Computed values

HgMg₃Te₄ in P-43m, under an applied pressure of 4 GPa | PBEsol | cell volume per atom 30.8 Å^3/atom
BiMgRb in P4/nmm, -2.25% (110) biaxial strain | r2SCAN | cell volume per atom 34.8 Å^3/atom